MgB2O4 (space group No. 15)
functional: derived from r2SCAN and from diffusion Monte Carlo on cohesion (with LDA's fixed nodes)
cohesive energy per volume by diffusion Monte Carlo: 0.699 eV/Å³